Calculations on tetragonal Cd$_{5}$ZnNi$_{4}$Pd$_{2}$ [I4/mmm, no. 139] (under 3 GPa pressure) with HSE12s yield a density of electronic states g(E) within roughly 0.4 eV on either side of the Fermi level of 0.275 states/eV per atom. With rev-vdW-DF2, we obtain for CuSn [P2/m] a density of electronic states g(E) within roughly 0.4 eV on either side of the Fermi level of 0.402 states/eV per atom. With DFT-PBEsol, we obtain for face-centered cubic Ag a density of electronic states g(E) within roughly 0.4 eV on either side of the Fermi level of 0.262 states/eV per atom, a polarization-averaged intraband plasma energy of 9.207 eV and a directionally averaged resistivity–mean free path product of 8.336 10⁻¹⁶ Ω m². Experiment gives Ag (Fm-3m) a plasma energy of 9.2 eV (optical constants). Calculations on W2RuPt3Ni2 [Fmmm] with DFT-r2SCAN yield a density of electronic states g(E) within roughly 0.4 eV on either side of the Fermi level of 1.013 states/eV per atom and a maximum zone-centre phonon frequency ω$_{max}$ of the modelled cell of 216.8 cm^-1. With DFT-PBEsol, we obtain for tetragonal Co$_{4}$Si [I4/m, no. 87] a density of electronic states g(E) within roughly 0.4 eV on either side of the Fermi level of 1.283 states/eV per atom, a degree of spin polarisation around E$_{F}$ of -34.45 % and a highest spin magnetic moment among all atomic sites of 1.112 Bohr magnetons. Calculations on orthorhombic WNb$_{5}$ [Cmmm, no. 65] with DFT-HSE06 yield a density of electronic states g(E) within roughly 0.4 eV on either side of the Fermi level of 0.958 states/eV per atom. Calculations on tetragonal Ga$_{3}$Y$_{6}$Mg$_{2}$Si [I4mm, no. 107] (under biaxial strain of -2.4% in the (001) plane) with SCAN yield a density of electronic states g(E) within roughly 0.4 eV on either side of the Fermi level of 0.614 states/eV per atom. With DFT-r2SCAN, we obtain for hexagonal GaPtHf [P$\bar{6}$m2, no. 187] a density of electronic states g(E) within roughly 0.4 eV on either side of the Fermi level of 0.603 states/eV per atom and a maximum zone-centre phonon frequency ω$_{max}$ of the modelled cell of 238.8 cm^-1. With DFT (LDA), we obtain for monoclinic Ga$_{2}$AlPSb$_{2}$ [Cm, no. 8] a density of electronic states g(E) within roughly 0.4 eV on either side of the Fermi level of 0.064 states/eV per atom. Calculations on L12 Ni$_{3}$V with DFT-HSE06 yield a density of electronic states g(E) within roughly 0.4 eV on either side of the Fermi level of 0.538 states/eV per atom, a degree of spin polarisation around E$_{F}$ of 82.71 % and a highest spin magnetic moment among all atomic sites of 1.540 Bohr magnetons. Calculations on monoclinic Au$_{5}$Nb [P2/m, no. 10] with DFT-HSE06 yield a density of electronic states g(E) within roughly 0.4 eV on either side of the Fermi level of 0.548 states/eV per atom. Calculations on orthorhombic Pt$_{3}$Ge$_{2}$ [Cmcm, no. 63] with DFT-r2SCAN yield a density of electronic states g(E) within roughly 0.4 eV on either side of the Fermi level of 0.366 states/eV per atom. Calculations on Ta3Nb5Mo4 [I4/mmm] with r2SCAN+SOC yield a density of electronic states g(E) within roughly 0.4 eV on either side of the Fermi level of 0.920 states/eV per atom and an alloy formation enthalpy from the P4/mmm parent compounds Ta$_{2}$Mo and Nb$_{2}$Mo of 3.256 meV per atom. Calculations on cubic NdCd$_{3}$ [Fm$\bar{3}$m, no. 225] with HSE12 (remark: not the ground state; doubtful: the run may have ended in a false, metastable or unconverged electronic or spin state) yield a density of electronic states g(E) within roughly 0.4 eV on either side of the Fermi level of 0.938 states/eV per atom, a degree of spin polarisation around E$_{F}$ of 56.83 % and a highest spin magnetic moment among all atomic sites of 3.771 Bohr magnetons. With revTPSS, we obtain for trigonal InGeSb [P3m1, no. 156] a density of electronic states g(E) within roughly 0.4 eV on either side of the Fermi level of 0.362 states/eV per atom. With DFT-HSE06, we obtain for monoclinic Ru$_{3}$YLa$_{2}$Si$_{6}$ [C2/m, no. 12] a density of electronic states g(E) within roughly 0.4 eV on either side of the Fermi level of 0.476 states/eV per atom and a maximum zone-centre phonon frequency ω$_{max}$ of the modelled cell of 379.1 cm^-1.